According to HSE06 on r²SCAN geometries, an H atom (neighbours Ga at 1.64 Å (which has 3 O), Ga at 1.80 Å (3 O); nearest O at 2.67 and 2.82 Å) at an O vacancy holding one H (charge +1; as H on metal; the missing O was bonded to 2 Ga and 1 Zn; nearest metals Ga at 1.8 Å, Ga at 1.9 Å, Zn at 2.6 Å, Zn at 3.0 Å and Zn at 3.2 Å) in low-density a-InGaZnO4 (ρ = 5.24 g/cm³) (remark: such values missed their lab check, which had only other elements; a learned potential made the glass) has a ²H quadrupole coupling C_Q (eQV_zz/h) of 0.066 MHz and a η_Q of 0.42.